Relaxed structures from a DFT study of the Ga vacancy at the perfect screw dislocation in GaAs (F-43m)

They can include metastable forms and reference structures, such as a clean host or a free molecule. Learned potentials proposed many of the starting structures, and made any amorphous part.

The defect in the dipole's cell (As288Ga287, charge -3), relaxed in r2SCAN:
575
Lattice="21.2493 -19.6576 2.0034 20.655 19.6576 -2.0062 0 0 16.0337" pbc="T T T"
Ga 30.11 10.238 -0.973
As 27.775 9.484 -0.76
Ga 13.843 6.897 -0.67
As 13.843 9.348 -0.741
As 25.469 6.191 -0.564
Ga 16.159 10.183 -0.595
Ga 23.133 10.26 -0.569
As 16.153 12.635 -0.562
Ga 25.435 13.559 -0.597
As 18.52 6.122 -0.496
Ga 20.834 6.961 -0.481
As 20.818 9.418 -0.527
As 23.12 12.718 -0.51
Ga 18.461 13.477 -0.476
Ga 18.553 3.669 -0.348
As 18.435 15.928 -0.331
Ga 20.731 16.783 -0.3
Ga 16.44 0.381 -0.034
Ga 40.718 0.396 0.02
As 20.65 19.232 -0.031
Ga 5.787 0.486 0.114
As 28.237 -0.245 0.271
As 25.762 -3.617 0.406
Ga 14.128 -2.951 0.388
As 5.686 2.927 0.386
Ga 35.923 3.58 0.427
Ga 28.086 -2.701 0.543
As 33.623 2.712 0.562
Ga 8.002 3.704 0.621
As 11.857 -3.877 0.696
As 8.009 6.168 0.736
As 30.4 -6.945 0.838
Ga 11.814 -6.293 0.775
Ga 31.277 6.934 0.89
As 10.335 9.41 0.987
As 31.287 9.402 0.979
As 9.462 -6.962 1.118
Ga 28.982 3.742 1.098
Ga 10.33 6.953 1.066
Ga 32.717 -6.145 1.16
As 32.705 -3.693 1.182
As 28.941 6.197 1.17
Ga 12.664 10.2 1.212
As 12.732 2.787 1.338
Ga 26.622 10.281 1.291
As 15.023 6.092 1.381
As 17.329 9.379 1.428
As 24.302 9.455 1.421
As 26.619 12.745 1.362
Ga 14.971 13.467 1.422
Ga 7.044 -2.764 1.526
Ga 15.038 3.635 1.53
As 22 6.153 1.533
Ga 17.341 6.924 1.483
Ga 24.316 6.994 1.451
Ga 19.643 10.217 1.476
As 19.628 12.672 1.523
Ga 21.936 13.515 1.519
As 4.743 -3.637 1.581
Ga 35.008 -2.908 1.56
As 26.66 2.885 1.563
As 10.716 -0.564 1.666
As 19.721 2.848 1.695
Ga 22.029 3.693 1.678
As 21.9 15.968 1.675
As 34.841 -0.472 1.857
Ga 12.951 0.372 1.926
Ga 26.59 0.392 1.909
As 17.515 -0.453 2.037
As 24.32 -0.413 2.005
Ga 2.271 0.438 2.004
Ga 19.815 0.4 1.989
Ga 37.161 0.353 1.979
As 6.961 -0.328 2.096
As 19.993 -16.811 2.294
Ga 22.293 -15.956 2.308
As 22.206 -3.697 2.299
Ga 17.579 -2.905 2.283
Ga 24.518 -2.85 2.336
As 22.274 -13.502 2.446
As 19.921 -6.993 2.446
As 15.275 -3.752 2.409
As 37.133 2.798 2.381
Ga 4.525 3.734 2.408
Ga 17.603 -12.757 2.493
Ga 24.585 -12.662 2.518
As 17.612 -10.294 2.544
As 24.586 -10.207 2.549
Ga 19.924 -9.45 2.495
Ga 15.28 -6.208 2.542
Ga 22.233 -6.147 2.451
As 15.292 -13.601 2.588
As 26.906 -6.913 2.61
As 29.264 -3.667 2.619
Ga 10.616 -2.91 2.617
Ga 26.899 -9.358 2.681
Ga 29.809 0.483 2.679
As 9.177 3.018 2.724
Ga 32.438 3.554 2.69
Ga 12.96 -9.485 2.759
As 12.969 -7.03 2.775
Ga 29.237 -6.104 2.794
As 32.448 6.049 2.82
Ga 30.113 10.234 3.034
Ga 9.079 0.613 3.071
As 30.075 2.9 3.096
As 11.525 6.115 3.141
As 33.907 -7.01 3.193
Ga 8.292 -6.099 3.188
Ga 31.574 -2.89 3.191
Ga 11.527 3.648 3.234
Ga 27.806 6.963 3.238
Ga 13.846 6.925 3.34
As 13.834 9.384 3.265
As 27.791 9.437 3.254
As 8.318 -3.626 3.362
As 25.478 6.174 3.446
Ga 16.155 10.199 3.412
Ga 23.128 10.251 3.44
As 16.141 12.653 3.441
Ga 25.429 13.55 3.404
As 18.512 6.11 3.511
Ga 20.828 6.953 3.526
As 20.813 9.411 3.48
As 23.116 12.709 3.496
Ga 18.452 13.488 3.532
As 36.201 -3.742 3.555
Ga 3.543 -2.832 3.644
As 16.226 2.809 3.596
Ga 25.516 3.71 3.558
Ga 38.498 -2.903 3.685
As 23.2 2.881 3.701
Ga 18.542 3.653 3.663
As 18.419 15.942 3.674
Ga 20.718 16.791 3.71
As 38.415 -0.454 3.934
As 27.818 -0.372 3.948
As 31.47 -0.613 3.969
As 3.386 -0.392 3.988
As 20.974 -0.427 4.022
Ga 33.728 0.286 4
Ga 16.277 0.37 3.98
Ga 23.261 0.431 4.006
Ga 40.709 0.395 3.997
As 20.627 19.241 3.982
As 13.945 -0.481 4.077
Ga 5.653 0.443 4.076
As 23.472 -16.77 4.288
Ga 18.786 -16.014 4.327
As 18.743 -3.731 4.302
Ga 21.048 -2.878 4.275
Ga 18.758 -6.187 4.445
As 25.706 -3.651 4.406
Ga 14.083 -2.927 4.395
As 5.707 2.912 4.395
As 18.784 -13.553 4.475
As 25.758 -13.47 4.529
Ga 21.094 -12.706 4.459
As 21.096 -10.248 4.501
Ga 23.411 -9.403 4.538
As 16.449 -7.031 4.531
As 23.408 -6.949 4.481
Ga 28.027 -2.785 4.476
Ga 35.916 3.589 4.452
Ga 14.111 -12.796 4.638
Ga 16.442 -9.491 4.565
Ga 25.725 -6.1 4.572
As 33.615 2.731 4.626
Ga 28.072 -12.644 4.701
As 14.132 -10.333 4.711
As 28.078 -10.195 4.708
As 11.748 -3.663 4.682
Ga 7.996 3.84 4.681
Ga 11.76 -6.152 4.775
As 7.988 6.261 4.759
Ga 30.406 -9.404 4.942
As 30.417 -6.958 4.86
Ga 31.284 6.897 4.893
As 10.341 9.421 4.999
As 31.285 9.374 4.978
As 9.452 -6.952 5.134
Ga 10.335 6.967 5.074
Ga 32.759 -6.218 5.19
As 32.76 -3.804 5.229
As 28.973 6.09 5.198
Ga 12.668 10.205 5.245
Ga 28.991 3.59 5.288
Ga 26.617 10.273 5.281
As 12.727 2.737 5.376
As 15.018 6.074 5.383
As 17.327 9.375 5.429
As 24.3 9.442 5.426
As 26.605 12.733 5.366
Ga 14.978 13.463 5.446
Ga 7.062 -2.807 5.5
Ga 15.037 3.61 5.546
As 21.998 6.149 5.538
Ga 17.336 6.917 5.489
Ga 24.316 6.98 5.458
Ga 19.642 10.217 5.481
As 19.63 12.675 5.524
Ga 21.941 13.52 5.522
As 4.748 -3.652 5.581
Ga 35.036 -2.928 5.574
As 26.65 2.892 5.594
Ga 9.044 0.559 5.677
As 19.724 2.846 5.7
Ga 22.035 3.692 5.684
As 21.91 15.977 5.673
As 35.017 -0.493 5.936
As 17.509 -0.463 5.987
As 6.834 -0.385 6.026
As 24.444 -0.39 6.038
Ga 37.278 0.348 5.995
Ga 2.265 0.44 6.043
Ga 19.796 0.395 5.971
Ga 26.762 0.454 5.961
Ga 12.862 0.332 6.141
As 19.986 -16.813 6.293
Ga 22.288 -15.963 6.309
As 22.215 -3.688 6.316
Ga 17.568 -2.913 6.278
As 15.266 -3.764 6.39
Ga 24.527 -2.835 6.356
As 37.158 2.794 6.383
Ga 4.522 3.734 6.388
As 22.277 -13.507 6.451
Ga 17.599 -12.755 6.503
Ga 24.589 -12.66 6.527
Ga 19.923 -9.447 6.506
As 19.923 -6.989 6.461
Ga 15.274 -6.221 6.537
Ga 22.237 -6.143 6.463
As 15.288 -13.597 6.608
As 17.61 -10.291 6.558
As 24.589 -10.206 6.557
As 26.911 -6.918 6.614
As 29.256 -3.622 6.613
Ga 12.952 -9.499 6.731
Ga 26.91 -9.372 6.684
As 12.957 -7.037 6.72
As 9.171 2.874 6.656
Ga 29.237 -6.073 6.788
Ga 10.614 -3.012 6.828
Ga 32.406 3.582 6.783
As 32.452 6.07 6.848
As 31.68 -0.475 7.035
Ga 30.111 10.219 7.034
As 10.703 -0.585 7.087
As 11.51 6.106 7.144
Ga 8.271 -6.11 7.204
Ga 31.597 -2.871 7.166
Ga 11.482 3.645 7.21
Ga 27.799 6.98 7.215
As 27.784 9.441 7.241
As 33.913 -7.005 7.25
As 30.111 2.788 7.32
Ga 13.843 6.897 7.342
As 13.845 9.349 7.267
As 8.275 -3.65 7.399
Ga 16.159 10.183 7.419
Ga 23.133 10.256 7.444
As 16.155 12.635 7.45
Ga 25.433 13.56 7.41
As 18.521 6.12 7.519
As 25.481 6.167 7.453
Ga 20.836 6.958 7.535
As 20.818 9.416 7.486
As 23.118 12.717 7.503
Ga 18.462 13.479 7.539
As 36.206 -3.747 7.585
Ga 3.557 -2.821 7.643
As 16.254 2.814 7.612
Ga 25.516 3.706 7.615
Ga 38.501 -2.904 7.709
As 23.197 2.879 7.713
Ga 18.558 3.666 7.672
As 18.438 15.932 7.68
Ga 20.733 16.787 7.714
As 38.428 -0.457 7.988
As 3.479 -0.377 7.999
As 20.948 -0.422 8.022
Ga 33.744 0.274 8.007
Ga 16.446 0.378 7.99
Ga 23.25 0.427 7.992
Ga 40.707 0.399 8.025
As 20.647 19.237 7.977
As 14.199 -0.503 8.068
As 27.824 -0.386 8.063
Ga 5.782 0.487 8.127
As 23.465 -16.766 8.296
Ga 18.798 -16.005 8.333
As 18.729 -3.722 8.309
Ga 21.037 -2.873 8.283
As 25.707 -3.659 8.421
Ga 14.129 -2.955 8.405
As 5.684 2.927 8.401
As 18.792 -13.547 8.48
As 25.761 -13.468 8.54
Ga 21.1 -12.702 8.462
As 21.101 -10.246 8.507
Ga 23.415 -9.401 8.546
As 16.438 -7.019 8.541
As 23.411 -6.949 8.49
Ga 18.75 -6.179 8.453
Ga 28.026 -2.806 8.511
Ga 30.068 0.471 8.518
Ga 35.957 3.6 8.453
Ga 16.437 -9.48 8.576
Ga 25.729 -6.106 8.578
As 33.669 2.733 8.641
Ga 8 3.703 8.637
Ga 14.112 -12.769 8.654
Ga 28.069 -12.622 8.745
As 14.118 -10.296 8.721
As 28.078 -10.175 8.735
As 11.857 -3.882 8.712
Ga 11.812 -6.301 8.789
As 8.008 6.167 8.752
As 30.414 -6.932 8.863
Ga 31.293 6.941 8.913
Ga 30.412 -9.39 8.952
As 10.337 9.408 9.005
As 31.293 9.408 8.993
As 9.461 -6.976 9.13
Ga 10.329 6.95 9.083
Ga 32.733 -6.138 9.216
As 28.947 6.242 9.214
Ga 12.673 10.176 9.23
As 32.72 -3.677 9.279
Ga 28.987 3.808 9.281
Ga 26.623 10.28 9.283
As 12.732 2.785 9.353
As 15.024 6.089 9.392
As 17.33 9.377 9.441
As 24.305 9.449 9.431
As 26.619 12.745 9.364
Ga 14.987 13.446 9.447
Ga 7.042 -2.764 9.539
Ga 15.039 3.633 9.544
As 22.005 6.149 9.548
Ga 17.341 6.922 9.497
Ga 24.322 6.986 9.467
Ga 19.644 10.217 9.49
As 19.63 12.672 9.536
Ga 21.938 13.516 9.531
As 4.741 -3.635 9.592
Ga 35.04 -2.928 9.602
As 26.689 2.901 9.62
As 10.716 -0.566 9.681
As 19.731 2.848 9.715
Ga 22.042 3.689 9.704
As 21.901 15.97 9.688
Ga 12.951 0.371 9.942
As 34.973 -0.486 9.972
Ga 2.269 0.441 10.015
Ga 19.836 0.402 10.027
Ga 26.654 0.433 10.017
Ga 37.258 0.37 10.032
As 17.53 -0.449 10.063
As 24.373 -0.393 10.056
As 6.957 -0.328 10.109
As 19.993 -16.807 10.302
Ga 22.293 -15.953 10.32
As 22.211 -3.687 10.321
Ga 17.584 -2.902 10.304
As 15.279 -3.749 10.427
Ga 24.522 -2.835 10.368
As 37.171 2.815 10.402
Ga 4.525 3.736 10.422
As 22.277 -13.497 10.46
Ga 17.614 -12.746 10.509
Ga 24.588 -12.656 10.534
Ga 19.929 -9.442 10.511
As 19.925 -6.985 10.463
Ga 22.237 -6.139 10.469
As 15.306 -13.585 10.609
As 17.618 -10.284 10.561
As 24.593 -10.199 10.566
As 26.917 -6.895 10.629
Ga 15.282 -6.205 10.56
As 29.274 -3.606 10.647
Ga 10.616 -2.912 10.631
Ga 26.907 -9.346 10.699
As 9.176 3.016 10.739
Ga 12.965 -9.48 10.775
As 12.971 -7.026 10.79
Ga 29.25 -6.068 10.807
Ga 32.485 3.639 10.758
As 32.479 6.114 10.856
Ga 30.036 0.643 11.017
Ga 30.117 10.254 11.046
Ga 9.076 0.611 11.084
As 33.927 -7.04 11.217
Ga 8.292 -6.099 11.196
Ga 11.526 3.645 11.249
As 11.526 6.11 11.156
Ga 31.605 -2.897 11.327
As 30.137 3.066 11.28
Ga 27.785 7.035 11.257
As 13.841 9.367 11.282
As 27.783 9.488 11.265
As 8.317 -3.626 11.373
Ga 13.849 6.913 11.356
Ga 16.16 10.187 11.431
Ga 25.431 13.55 11.413
As 18.512 6.112 11.525
As 25.482 6.183 11.467
Ga 20.828 6.955 11.539
As 20.815 9.412 11.493
Ga 23.13 10.253 11.451
As 16.153 12.638 11.464
As 23.117 12.71 11.508
As 36.232 -3.765 11.583
As 16.225 2.812 11.61
Ga 25.532 3.717 11.619
Ga 18.461 13.481 11.551
Ga 38.522 -2.908 11.709
Ga 3.544 -2.83 11.658
As 23.216 2.887 11.731
Ga 18.541 3.656 11.677
As 18.433 15.934 11.697
Ga 20.728 16.789 11.73
As 38.466 -0.459 11.983
As 3.383 -0.39 12.001
As 27.948 -0.298 12.038
Ga 16.275 0.374 11.995
Ga 40.746 0.399 12.026
As 20.645 19.238 12.013
As 13.945 -0.479 12.093
As 21.023 -0.412 12.059
Ga 5.65 0.443 12.089
Ga 23.332 0.44 12.074
Ga 33.929 0.37 12.074
As 23.471 -16.767 12.302
Ga 18.815 -15.999 12.344
As 18.757 -3.718 12.322
Ga 21.064 -2.863 12.303
As 31.716 -0.584 12.302
As 25.719 -3.621 12.43
Ga 14.085 -2.923 12.411
As 5.705 2.912 12.41
As 18.799 -13.54 12.491
As 25.757 -13.469 12.546
Ga 21.106 -12.694 12.475
As 21.106 -10.236 12.517
As 16.46 -7.015 12.549
As 23.419 -6.932 12.498
Ga 18.77 -6.173 12.464
Ga 28.037 -2.747 12.52
Ga 35.967 3.623 12.471
Ga 16.458 -9.472 12.584
Ga 23.42 -9.389 12.554
Ga 25.736 -6.076 12.589
Ga 14.142 -12.76 12.659
Ga 28.071 -12.644 12.717
As 14.149 -10.303 12.73
As 28.076 -10.194 12.726
As 11.75 -3.656 12.697
As 33.675 2.787 12.667
Ga 7.994 3.837 12.696
Ga 11.763 -6.142 12.79
As 7.986 6.258 12.775
As 30.409 -6.953 12.878
Ga 31.293 6.965 12.922
Ga 30.402 -9.404 12.956
As 10.34 9.414 13.011
As 31.295 9.426 12.996
As 9.454 -6.937 13.146
Ga 10.334 6.962 13.088
Ga 32.764 -6.28 13.208
As 28.957 6.251 13.224
As 32.8 -3.873 13.27
Ga 12.672 10.179 13.262
Ga 26.609 10.295 13.304
As 12.725 2.738 13.392
Ga 29.022 3.814 13.394
As 15.018 6.073 13.404
As 24.297 9.453 13.441
As 26.603 12.748 13.384
Ga 7.062 -2.806 13.515
Ga 17.337 6.915 13.507
Ga 24.31 6.994 13.474
As 17.33 9.372 13.45
Ga 19.646 10.214 13.499
As 19.635 12.671 13.545
Ga 14.982 13.451 13.463
Ga 21.946 13.518 13.54
As 4.748 -3.652 13.593
Ga 35.064 -2.954 13.591
As 26.708 2.949 13.637
Ga 15.036 3.61 13.563
As 21.995 6.157 13.553
Ga 9.041 0.559 13.691
As 19.718 2.851 13.713
Ga 22.027 3.701 13.699
As 21.915 15.974 13.694
As 17.509 -0.457 13.998
As 35.096 -0.519 13.982
As 6.831 -0.384 14.041
Ga 19.795 0.401 13.981
Ga 37.337 0.361 14.043
As 24.59 -0.338 14.103
Ga 2.277 0.439 14.066
Ga 26.99 0.521 14.148
Ga 12.858 0.333 14.156
As 20.001 -16.809 14.314
Ga 22.298 -15.959 14.328
As 22.247 -3.662 14.337
Ga 17.572 -2.905 14.294
As 15.27 -3.754 14.406
Ga 24.565 -2.789 14.395
As 37.178 2.803 14.408
Ga 4.523 3.733 14.406
As 22.282 -13.502 14.469
Ga 17.622 -12.734 14.521
Ga 24.591 -12.657 14.545
Ga 19.938 -9.43 14.523
As 19.94 -6.972 14.478
Ga 22.255 -6.119 14.483
As 15.315 -13.568 14.628
As 17.626 -10.273 14.575
As 24.588 -10.203 14.574
As 26.904 -6.918 14.63
Ga 15.283 -6.207 14.554
As 29.228 -3.622 14.643
Ga 12.966 -9.47 14.75
Ga 26.906 -9.371 14.702
As 12.966 -7.015 14.737
As 9.17 2.874 14.672
Ga 29.22 -6.071 14.806
Ga 10.614 -3.009 14.845
As 31.368 -0.448 14.808
Ga 32.33 3.649 14.791
As 32.465 6.119 14.859
Ga 31.579 -2.87 15.109
As 10.701 -0.583 15.103
Ga 8.272 -6.103 15.221
As 30.114 2.693 15.191
Ga 11.481 3.646 15.226
As 11.509 6.107 15.16
As 33.922 -7.039 15.264
Ga 27.778 7.038 15.257
As 8.275 -3.644 15.416
As 36.213 -3.761 15.608
As 16.25 2.817 15.628
Ga 25.496 3.728 15.616
Ga 38.506 -2.913 15.726
Ga 3.561 -2.825 15.662
As 23.182 2.889 15.721
Ga 33.596 0.258 15.838
As 38.445 -0.468 16.028
As 3.486 -0.38 16.022
As 20.944 -0.418 16.023
Ga 23.246 0.433 15.977
As 14.194 -0.5 16.082
As 23.468 -16.767 16.318
As 18.734 -3.717 16.323
Ga 21.041 -2.867 16.294
Ga 18.816 -15.999 16.356
As 18.8 -13.542 16.5
Ga 21.107 -12.696 16.482
As 21.108 -10.238 16.525
As 23.427 -6.933 16.508
Ga 18.757 -6.172 16.469
As 25.76 -13.47 16.558
Ga 16.446 -9.468 16.593
Ga 23.422 -9.389 16.563
As 16.445 -7.01 16.558
Ga 25.746 -6.073 16.595
Ga 14.124 -12.745 16.669
As 14.128 -10.277 16.737
As 28.075 -10.18 16.75
Ga 28.068 -12.625 16.761
Ga 30.409 -9.398 16.963
